First-principles data

Q: What does rVV10 give for CdBiSbF8 [Cm]?
A: The formation energy from the elements is -2.42 eV per atom.

Q: What does r2SCAN give for tetragonal Zr4TiGa [P4/mmm, #123]?
A: The formation energy from the elements is -0.15 eV per atom.